Computed values

r²SCANh run on Zn2SnGePAs3 (P1, no. 1) finished: energy of mixing from Zn2Ge2PAs3 and Zn2Sn2PAs3 in the C2 structure = 6.386 meV/atom